{"formula": "α-cristobalite SiO2(101) with 4.9 single silanols per nm²", "case": "band of the O-H stretch of weakly hydrogen-bonded OH bonded to Si (2 modes per cell) at the reacting site before the step O-HfCl3* + H2O2 → O-HfCl2(OOH)* + HCl (earlier: HfCl4 binds at O-H and loses Cl as HCl), 1.6 nm² cell", "xc": "r2SCAN+rVV10", "mean bond length ⟨r⟩ of the stretching bonds [Å]": 0.963, "Cartesian spring constant between the bonded atoms along the internuclear axis [eV/Å²]": 49.1, "d_HB(H···Cl/O) [Å]": 2.54}
{"formula": "Ge vacancy near the SiO2/Si0.75Ge0.25(110) interface (Si0.75Ge0.25 strained to Si)", "case": "depth 2.8 Å in Si0.75Ge0.25 from interface 1, 4 Si nearest neighbours", "xc": "HISS", "remark": "one site in one model; a metastable level in HSE06; the defect moves or rebonds away from this site; a nearby site is lower; a lower state of another sort isn't counted; its rebonding leaves an atom further out short of a bond; not converged with the cell's size; the same calculation in HSE06 missed its lab check", "ε(-2/-3) − E_VBM, Si0.75Ge0.25 [eV]": 0.97}
{"formula": "reaction Ni(CH2CHCH2)(Cp)* + H* → Ni(CH2CHCH2)* + CpH* on Ni-terminated δ-Ni2Si(100) (axes b < a < c) precovered with 7.6 H per nm²", "case": "in-plane cell area 1.05 nm²", "xc": "RPBE//rev-vdW-DF2", "remark": "the layer rearranges into a higher form than its reference, and a lower one may exist; an adsorbate's ring lies on the surface, and has nearly left its metal; the barrier may be too low, as DFT didn't follow the whole path; DFT didn't follow the whole path", "energy barrier measured from the isolated adsorbed reactants [eV]": 0.54}
{"formula": "TiN(001)–amorphous Ta2O5–TiN(001) junction with O added at an areal density of 5.2 nm⁻²", "case": "O atom (bonded to 1 H at 0.97 Å, 1 Ti at 2.06 Å and 1 Ta at 2.13 Å; bonded to the added H; 2.0 Å into the amorphous Ta2O5 from the electrode's outer plane) at interstitial H (2.4 Å into the amorphous Ta2O5 from the electrode's outer plane) in a stack", "xc": "DFT (r2SCAN)", "remark": "one small model of the interface", "ground-state QTAIM charge of O [e]": -1.25, "electron gain on the core-hole atom in bands within about 1 eV of the Fermi level": 0.00}
{"formula": "Mg1 O1", "case": "B on the Mg site adjacent to Li on the Mg site, charge +1, spin 1/2, about Cs symmetry, nucleus: Mg with 6 O at 2.04 to 2.14 Å, 2.14 Å from the atom with the most spin, mean of 2 alike", "xc": "DD-PBE0 on HSE06 geometries", "remark": "HSE06, which gave the structure, may spread the hole too far; the isotropic part lacks core polarization", "²⁵Mg Fermi contact term a_iso [MHz]": 2.06, "axial component b of the ²⁵Mg hyperfine tensor (A_∥ = A_iso + 2b) [MHz]": -0.25}
{"formula": "gas-phase ion-pair formation e⁻ + CuCp(CO) → Cu(CO)⁺ + Cp⁻ + e⁻", "xc": "CCSD(T)//ωB97X-D3(BJ)", "remark": "not checked against measurements", "E_th (thermochemical, 0 K) [eV]": 8.96}
{"formula": "silylation channel of the gas-phase GaF3 + Si2Cl6 reaction leading to Ga(SiCl3)F2 + SiCl3F", "xc": "ωB97X-D3(BJ)", "Δ_rS(298 K, 1 bar) [J/(mol K)]": 18.9, "ZPE contribution to the enthalpy of reaction [kJ mol⁻¹]": 1.7}
{"formula": "association complex formed by RhF6 and In(CH3)3 in the gas phase before they exchange ligands to yield Rh(CH3)F5 and In(CH3)2F", "case": "2S + 1 = 4", "xc": "ωB97X-D3(BJ)", "d(Rh–F) for the bond broken by the reaction [Å]": 2.08, "Mayer bond order (MBO) of the Rh–F bond cleaved during the reaction": 0.36, "d(In–C) for the bond broken by the reaction [Å]": 2.60, "Mayer bond order (MBO) of the In–C bond cleaved during the reaction": 0.40, "r(Rh–C) for the bond made in the reaction [Å]": 4.38, "Rh–C Mayer BO (bond made in the reaction)": 0.00}
{"formula": "interstitial O in amorphous In2O3", "case": "at a site where it rests at charge 0 as a peroxide ion, with O bonded to In at 2.17 Å, In at 2.46 Å, In at 2.46 Å, and O bonded to In at 2.12 Å, In at 2.22 Å", "xc": "hybrid DFT (HSE06)", "remark": "a learned potential made the glass; not checked against measurements, and a related check on crystals missed; a single hole may be bound too weakly; one site in one model; may include the glass's own relaxation", "(2−/−) charge transition level below the CBM [eV]": 0.99, "(2−/−) charge transition level above the VBM [eV]": 1.04}
{"formula": "isolated slab with 8 metal-atom layers built from bulk P21/c ZrO2 in the (-101) orientation", "case": "H2O adsorbed on both faces, 4 per 35 Å² on each", "xc": "r2SCAN+rVV10", "remark": "not checked against measurements; some molecules are loosely bound and turn easily; sensitive to the arrangement of H; the k-mesh can miss a band edge", "ionization energy averaged over both surfaces [eV]": 7.03, "electron affinity E_vac − E_C (avg. of both sides) [eV]": 2.79}
{"formula": "m-HfO2", "case": "In on the Hf site adjacent to Lu on the Hf site, charge -1, spin 1/2, about C1 symmetry, nucleus: In with 7 O at 2.11 to 2.38 Å, part of the defect, 2.28 Å from the atom with the most spin", "xc": "DD-PBE0 on HSE06 geometries", "remark": "this charge is never the stable one", "quadrupolar coupling constant C_Q of ¹¹⁵In [MHz]": 106, "net spin within the atom's Voronoi cell [electrons]": -0.004}
{"formula": "alpha-Al2O3", "sg": "R-3c, #167", "case": "Re on the Al site, minimum-energy configuration at every charge state", "xc": "DFT (r2SCAN)", "remark": "the supercell may bias an open shell's anisotropy; not checked against measurements", "lowest principal elastic dipole moment at charge 0 (positive sign: defect expands the lattice) [eV]": 12.0, "P_2 (q = 0), elastic dipole tensor eigenvalue with P_1 ≤ P_2 ≤ P_3 (positive for expansion) [eV]": 14.3, "largest principal value of the elastic dipole tensor in charge state 0 (positive for lattice expansion) [eV]": 15.3}
{"formula": "a parallel bilayer of CdI2-type CaCl2 sliding from AbC AbC to AbC BcA stacking", "case": "sites lettered from the bottom, anions in capitals", "xc": "rev-vdW-DF2", "remark": "not checked against measurements", "in-plane lattice constant held at the single-layer value [Å]": 4.076, "peak interlayer shear stress (out of AbC BcA stacking) [MPa]": 295}
{"formula": "4H-SiC", "case": "P on the Si site adjacent to vanadium on the Si site, 4H polytype, charge +1, spin 1/2, on the quasi-cubic site of Si and the quasi-cubic site of Si, about C1 symmetry, nucleus: P with 4 C at 1.78 to 1.82 Å, part of the defect, 3.12 Å from the atom with the most spin", "xc": "PBEsol on HSE06 geometries", "remark": "the isotropic part lacks core polarization; in a test radical the isotropic part was over 25% off the all-electron value", "isotropic component of the phosphorus-31 hyperfine tensor [MHz]": 135, "axial hyperfine parameter b of phosphorus-31 (with A∥ = a + 2b) [MHz]": 6.14}
{"formula": "CHOH(ads) on Rh(111) precovered with cyclopentadienyl (Cp) groups at 1.9 per nm²", "case": "in-plane cell area 1.57 nm²", "xc": "rev-vdW-DF2", "remark": "this method missed its lab check on clean surfaces", "formation energy taking CH4(g), H2O(g) and H2(g) as reference states [eV]": 1.24}
{"formula": "O4 Si1 Zr1", "sg": "I4_1/amd, #141", "case": "N on the O site, overall spin moment 2 μB when the defect charge is +3, 1 μB when it is +2, metastable arrangement when it is +2", "xc": "HISS", "remark": "one charge is never the lowest (negative U); the same atoms are lower as another defect; such values missed their lab check", "vertical emission energy for recombination of a conduction band electron with the defect in charge state +3 [eV]": 3.04, "vertical electron photoionization energy of the defect in charge state +2 [eV]": 6.87, "vertical emission energy for radiative capture of a hole by the defect in charge state +2 [eV]": 0.54, "vertical photoionisation energy for hole release from charge state +3 [eV]": 4.37}
{"formula": "reaction Mo(acac)3(g) + SiH4(g) → Mo(s) + SiH3OC(CH3)(CHC(CH3)(O))(g) + 8/5 CH2CCHCCH(g) + 2 CO2(g) + 43/10 H2(g)", "case": "acac: acetylacetonate", "xc": "RPBE//rev-vdW-DF2", "remark": "this method missed its lab check, putting depositions too far uphill", "reaction energy (electronic) [eV]": 7.36, "Δ_rG at 200 °C, p_i = 1 bar for every gas [eV]": 1.42, "Δ_rG at 300 °C, p_i = 1 bar for every gas [eV]": 0.39, "Δ_rG at 400 °C, p_i = 1 bar for every gas [eV]": -0.64}
{"formula": "clean RuAl(110) surface", "case": "ordered monolayer of the thiol C6HF5S (R-SH → RS* + ½ H2, R = pentafluorophenyl), 2.66 molecules per square nanometre, with 1 in the computational cell", "xc": "r2SCAN+rVV10 on rev-vdW-DF2 geometries", "remark": "not checked against measurements; r2SCAN+rVV10's magnetism here may be an artefact; a packing with broken molecules is lower, so the layer may not last", "monolayer formation energy per molecule from the uncoated substrate and the vapor (negative values favorable) [eV]": -2.50}
{"formula": "aqueous-phase [Rh(C2O4)(H2O)4]+", "case": "octahedral, singlet, ligand bound by 2 carboxyl O; ligand, in any protonation state: oxalate", "xc": "B3LYP-D4/C-PCM with 12 explicit outer waters", "mean length of the Rh–O bonds to the ligand's carboxyl donors [Å]": 2.007, "d_avg(Rh–OH₂) [Å]": 2.056, "number of solute–outer water hydrogen bonds with the solute as donor": 8, "n_HB accepted from outer-shell waters": 4}
{"formula": "amorphous InGaZnO4 with 6.9 OH per nm²", "case": "surface Ga atom (bonded to 3 O, and to N of the adsorbate; 1.2 Å below the adsorbate-free surface's top heavy atom) beside the adsorbed product of the step O-Ti(NMe2)3* + H2O → O-Ti(NMe2)2(OH)* + HNMe2 (earlier: Ti(NMe2)4 binds at O-H and loses NMe2 as HNMe2), coverage 0.86 per nm²", "xc": "HSE06 ΔSCF on r2SCAN+rVV10 geometries", "remark": "its lab check passed, but had no case like this; one small patch, and a learned potential made the glass; the surface is metastable, as it has a lower form; the product may have lower forms", "Ga 2p3/2 CLS relative to the substrate component [eV]": 0.28}
{"formula": "lone Pt adatom on free-standing Cairo-pentagonal monolayer PdSe2", "xc": "hybrid DFT (HSE06)", "remark": "the same atoms are lower as another defect; such sites, shapes and spins missed their lab check", "net magnetic moment from spin at q = +1 [μ_B]": 1, "separation between the Pt atom and its closest neighbour, Se, for q = +1 [Å]": 2.31, "Q_B(Pt) at q = +1 [e]": 0.01, "net magnetic moment from spin at q = 0 [μ_B]": 0.0, "separation between the Pt atom and its closest neighbour, Se, for q = 0 [Å]": 2.33, "Q_B(Pt) at q = 0 [e]": -0.01}
{"formula": "HfZrO4", "sg": "Pc", "case": "vacancy of O next to a vacancy of Zr, on the O site with 1 Hf + 2 Zr neighbours at a mean 2.11 Å, net spin 0 μB at charge 0 and 1 μB at charge -1", "xc": "HISS + one-dimensional multiphonon theory with HSE06 coupling", "remark": "one charge is never the lowest (negative U); the carrier changes its orbital on the way; one vibration describes it poorly; the host also self-traps holes; other routes probably dominate; such values missed their lab check badly, and real capture can be far faster", "σ_p(T = 300 K) for direct multiphonon capture of a hole at a defect of charge -1 [cm²]": 7.7e-17}
{"formula": "B2 Ta1", "sg": "P6/mmm, #191", "case": "O interstitial, p(H2O) = p(H2) = 1 bar, assuming no compound formation", "xc": "r2SCAN+rVV10 on rescaled r2SCAN geometries", "remark": "not checked against measurements; the real crystal is probably full of vacancies, unlike this ideal one", "common logarithm of the equilibrium O-to-host atom ratio in solid solution at 100 °C": -52.9, "common logarithm of the equilibrium O-to-host atom ratio in solid solution at 400 °C": -30.3, "common logarithm of the equilibrium O-to-host atom ratio in solid solution at 800 °C": -19.7}
{"formula": "inward diffusion of O at the Pt(111) surface", "case": "the most weakly bound atom of an adsorbed layer of 14.8 O atoms/nm² (7 per cell), with the others left on the surface, from its most stable site up to 2.15 Å deep to that 2.15 to 4.3 Å deep", "xc": "r2SCAN+rVV10 + harmonic transition-state theory on rescaled rev-vdW-DF2 geometries and vibrations", "remark": "not checked against measurements; a host atom moved far off its site; metastable, as a structure with a displaced host atom lies lower; the saddle leads to a state with a displaced host atom", "lg(k/s⁻¹) at 200 °C": -6.8, "lg(k/s⁻¹) at 300 °C": -3.3, "lg(k/s⁻¹) at 400 °C": -0.8}
{"formula": "polar orthorhombic HfO2 (space group 29) with cation-site Sc at 6.25% and compensating O vacancies on 1.56% of the O sublattice", "case": "+3% biaxially strained (111) film, disorder represented by a single Hf30Sc2O63 SQS, concerted polarization flip along the tetragonal pathway", "xc": "DFT (PBEsol)", "remark": "not checked against measurements; the tetragonal structure is distorted", "energy barrier to polarisation reversal, ΔE_b [meV per formula unit]": 29.1, "end-point energy difference of the switching path (final minus initial) at fixed dopant arrangement [meV per formula unit]": 9.7, "spontaneous polarization P_s (half the switched charge along c) [μC cm⁻²]": 41.3}
{"formula": "rutile GeO2", "sg": "P42/mnm", "case": "Zn on Ge's site, net spin 2 μB at charge 0 and 1 μB at charge -1, in a metastable form at charge 0", "xc": "HISS", "remark": "a lower electronic state was found; such values missed their lab check", "full width at half maximum of the emission band at 0 K for electron capture at charge 0 [eV]": 0.57}
{"formula": "low-k organosilicate glass (SiCOH) with a 1:3 CH3:Si ratio (Si30C10O55H30 supercell)", "case": "reaction Si-O + H2S → Si-SH + H-O of one molecule with one Si-O bond, one scissile bond of 1.63 Å selected for a low-lying transition state, with 4 O around the target Si and 2 Si around the leaving O, whose other bond is at 126° to it", "xc": "PBE0-D3(BJ) on r2SCAN+rVV10 geometries", "remark": "barely checked against measurements; the glass is a bond-switching model; probably about 0.2 eV too low, to judge by coupled cluster on molecules", "energy of the transition state with respect to the separated reactants (free molecule and glass) [eV]": 1.19, "activation energy relative to the molecule's lowest-energy state next to the bond [eV]": 1.67}
{"formula": "tetragonal SrTiO3", "sg": "I4/mcm, #140", "case": "Ir on the Ti site, charge +1, spin 1, about C1 symmetry, nucleus: Ti with 6 O at 1.86 to 2.11 Å, 3.99 Å from the atom with the most spin, mean of 2 alike", "xc": "DD-PBE0 on HSE06 geometries", "remark": "some of the distortion may be the host's own", "net spin within the atom's Voronoi cell [electrons]": -0.001}
{"formula": "the gas-phase ligand exchange Ti(CH3)2Cp2 + BH3 → TiH(CH3)Cp2 + BH2CH3", "xc": "ωB97X-D3(BJ)", "entropy change from separated reactants to the transition state on the singlet potential energy surface at 298 K and 1 bar [J/(mol K)]": -155.4, "ΔZPE‡ (singlet, relative to separated reactants) [kJ mol⁻¹]": 13.3}
{"formula": "amorphous InZnO_x (In/Zn = 2/1)", "case": "In atom (with a share of the trapped electrons; neighbours O at 2.06, 2.14, 2.21 and 2.24 Å; nearest metal Zn at 2.73 Å; 5.04 Å from the defect) at interstitial H (charge -1; as a hydroxyl; nearest metals Zn at 2.3 Å, Zn at 2.4 Å, Zn at 2.7 Å, In at 2.7 Å and In at 3.0 Å)", "xc": "LAK ΔSCF on r2SCAN geometries", "remark": "not checked against measurements; a learned potential made the glass; it may ionize in a larger cell; metals trap two of the electrons, and in HSE06 such forms are almost never as stable as charge +1; without the cell's charged background, about 0.2 eV higher per unit of positive charge", "In 3d core-level shift (CLS) from the mean In binding energy in the pristine film [eV]": -1.12}
{"formula": "Mn4/Cu(100)", "case": "most favorable adsorption geometry found, cluster unreacted with the surface", "xc": "RPBE", "remark": "the same calculation in r2SCAN+rVV10 missed its lab check", "binding energy per atom relative to isolated adatoms (positive = bound) [eV]": 0.35, "single-atom removal energy, referenced to an isolated adatom on the surface [eV]": 0.62, "average binding energy per atom of the supported cluster, free-atom reference (positive = bound) [eV]": 2.50, "E_2 + E_2 − E_N (adsorbed clusters, N the total number of atoms) [eV]": 0.65}
{"formula": "TaN(100) (cubic, clean, distorted)", "case": "surface N atom (bonded to 4 Ta, and to B of the adsorbate; 0.2 Å above the adsorbate-free surface's top heavy atom) beside intact adsorbed BCl3, surface concentration Γ = 0.65 nm⁻²", "xc": "r2SCAN ΔSCF on r2SCAN+rVV10 geometries", "remark": "its lab check passed, but had no case like this; the thin slab distorts; the surface is metastable, as it has a lower form; the slab is probably too thin, so it may be 0.4 eV off; a bond of the surface opens", "N 1s core-level binding energy relative to E_F (calibrated against one experimental peak) [eV]": 398.20, "N 1s CLS relative to the substrate component [eV]": -0.22, "initial-state component of the N 1s binding energy shift with respect to the substrate line [eV]": -0.66, "screening component of the substrate-referenced nitrogen 1s binding-energy shift [eV]": 0.44}